Simulation summary

Pd2Cu3Ga8 (Cmmm), (0 1 0) slab, 12.3 Å thick layer by PET-OMat-S (machine-learned potential) -> surface energy 0.86 J m⁻²
CoNi3 (P-6m2), (11-20) surface, 3.7 Å film by DFT-HSE06 (remark: doubtful: it includes the strain energy of another functional's geometry) -> surface energy 1.64 J m⁻²